First-principles data

When Mo4 cluster on defective freestanding 1L-MoS2, with 1 of every 16 top-face S atoms missing (lowest-energy geometry found, no chemical reaction with the support) is calculated with r²SCAN+rVV10 (remark: this method missed its lab check; each separated part has a vacancy of its own; rests on an intact structure that is metastable against reacting with the surface), the binding energy per atom relative to isolated adatoms (positive = bound) is -0.06 eV, the energy required to detach a single atom from the cluster onto the bare surface as an isolated adatom is 0.35 eV and the reaction energy for dissociation into adsorbed fragments of 2 and 2 atoms is -0.05 eV. When the AlN(10-10)-supported W_5 cluster (bare support) (lowest-energy geometry found, no chemical reaction with the support) is calculated with r²SCAN+rVV10 (remark: this method missed its lab check; a larger cell may hold a lower, longer shape), the binding energy per atom relative to isolated adatoms (positive = bound) is 2.28 eV, the energy required to detach a single atom from the cluster onto the bare surface as an isolated adatom is 3.27 eV, the excess energy per atom relative to the bulk metal is 2.79 eV, the per-atom atomisation energy of the adsorbed cluster into gas-phase atoms, leaving the clean slab is 5.56 eV and the reaction energy for dissociation into adsorbed fragments of 3 and 2 atoms is 2.89 eV. We ran r²SCAN+rVV10 on antimony cluster containing 3 atoms, supported on tantalum(110) (lowest-energy geometry found, no chemical reaction with the support) (remark: this method missed its lab check) and found that its binding energy per atom relative to isolated adatoms (positive = bound) is -0.01 eV, its energy required to detach a single atom from the cluster onto the bare surface as an isolated adatom is -0.01 eV and its per-atom atomisation energy of the adsorbed cluster into gas-phase atoms, leaving the clean slab is 4.71 eV. We ran r²SCAN+rVV10 on a 3-atom Au cluster on bare Ti-terminated TiN(111) (lowest-energy geometry found, no chemical reaction with the support) (remark: this method missed its lab check; the program warned about an electronic state; the slab's magnetism may be an artefact) and found that its binding energy per atom relative to isolated adatoms (positive = bound) is 0.09 eV, its energy required to detach a single atom from the cluster onto the bare surface as an isolated adatom is 0.16 eV, its excess energy per atom relative to the bulk metal is -0.81 eV and its per-atom atomisation energy of the adsorbed cluster into gas-phase atoms, leaving the clean slab is 4.63 eV. When a cluster of 2 Fe atoms on a WSe2 monolayer (lowest-energy geometry found, no chemical reaction with the support) is calculated with rev-vdW-DF2 (remark: the same calculation in r2SCAN+rVV10 missed its lab check; rests on an intact structure that is metastable against reacting with the surface), the binding energy per atom relative to isolated adatoms (positive = bound) is 0.42 eV, the energy required to detach a single atom from the cluster onto the bare surface as an isolated adatom is 0.85 eV, the excess energy per atom relative to the bulk metal is 3.06 eV and the per-atom atomisation energy of the adsorbed cluster into gas-phase atoms, leaving the clean slab is 1.97 eV. When iridium cluster containing 5 atoms, supported on platinum(111) (lowest-energy geometry found, no chemical reaction with the support) is calculated with r²SCAN+rVV10 (remark: this method missed its lab check; includes a change of the slab's own moment; the program warned about an electronic state), the binding energy per atom relative to isolated adatoms (positive = bound) is 1.02 eV, the energy required to detach a single atom from the cluster onto the bare surface as an isolated adatom is 1.52 eV, the excess energy per atom relative to the bulk metal is 1.52 eV, the per-atom atomisation energy of the adsorbed cluster into gas-phase atoms, leaving the clean slab is 6.06 eV and the reaction energy for dissociation into adsorbed fragments of 3 and 2 atoms is 1.95 eV. We ran r²SCAN+rVV10 on a 6-atom Cu cluster on CH3-terminated Si(111), with one CH3 per top-layer Si atom (lowest-energy geometry found, no chemical reaction with the support) (remark: this method missed its lab check; an atom lies within the surface; includes the cost of raising sunken adatoms to the surface) and found that its binding energy per atom relative to isolated adatoms (positive = bound) is -0.01 eV. When a 3-atom copper cluster adsorbed on the α-cristobalite SiO2(101) surface bearing 2.4 trimethylsiloxy and 2.4 OH groups per nm² (lowest-energy geometry found, no chemical reaction with the support) is calculated with PBEsol (remark: the same calculation in r2SCAN+rVV10 missed its lab check; an atom lies within the surface; may include a change of the surface itself), the binding energy per atom relative to isolated adatoms (positive = bound) is 1.32 eV and the energy required to detach a single atom from the cluster onto the bare surface as an isolated adatom is 1.14 eV. When tantalum cluster containing 2 atoms, supported on molybdenum(110) (lowest-energy geometry found, no chemical reaction with the support) is calculated with r²SCAN+rVV10 (remark: this method missed its lab check), the binding energy per atom relative to isolated adatoms (positive = bound) is 0.29 eV, the energy required to detach a single atom from the cluster onto the bare surface as an isolated adatom is 0.58 eV, the excess energy per atom relative to the bulk metal is 0.94 eV and the per-atom atomisation energy of the adsorbed cluster into gas-phase atoms, leaving the clean slab is 7.36 eV. When Pd_4 on clean monoclinic HfO2(-111) (lowest-energy geometry found, no chemical reaction with the support) is calculated with r²SCAN+rVV10 (remark: this method missed its lab check), the binding energy per atom relative to isolated adatoms (positive = bound) is 0.63 eV, the energy required to detach a single atom from the cluster onto the bare surface as an isolated adatom is 1.31 eV, the per-atom atomisation energy of the adsorbed cluster into gas-phase atoms, leaving the clean slab is 3.01 eV and the reaction energy for dissociation into adsorbed fragments of 2 and 2 atoms is 1.84 eV. We ran RPBE on a 2-atom Zn cluster on W(110) (lowest form found, unreacted with the surface) (remark: the same calculation in r2SCAN+rVV10 missed its lab check) and found that its binding energy per atom relative to isolated adatoms (positive = bound) is 0.04 eV, its energy required to detach a single atom from the cluster onto the bare surface as an isolated adatom is 0.07 eV, its excess energy per atom relative to the bulk metal is -0.43 eV and its per-atom atomisation energy of the adsorbed cluster into gas-phase atoms, leaving the clean slab is 1.17 eV. When a 6-atom Mo cluster on bare TiC(100) (lowest form found, unreacted with the surface) is calculated with r²SCAN+rVV10 (remark: this method missed its lab check), the binding energy per atom relative to isolated adatoms (positive = bound) is 1.21 eV, the excess energy per atom relative to the bulk metal is 1.47 eV, the per-atom atomisation energy of the adsorbed cluster into gas-phase atoms, leaving the clean slab is 4.51 eV and the reaction energy for dissociation into adsorbed fragments of 4 and 2 atoms is 1.82 eV.